| Formula | Symmetry | Method | Remark | Formation energy from the elements [eV per atom] |
|---|---|---|---|---|
| Hf2NbSe2Te4 | P3m1 | r2SCAN | doubtful: it includes the strain energy of another functional's geometry | -1.0 |